Simulation summary

With r2SCAN+rVV10, we obtain for an F atom (bonded to 3 Zn of the surface) of the adsorbed product of the step WF5* → WF4* + F* (earlier: WF6 dissociates at its bond to F) on ZnO(10-10) (wurtzite, clean surface) (adsorbate coverage of 0.75 per nm²) (remark: the product may have lower forms) a shortest bond length F-Zn (to the surface) of 1.97 Å, a longest bond length F-Zn (to the surface) of 2.10 Å and a height above the adsorbate-free surface's top heavy atom of -0.4 Å.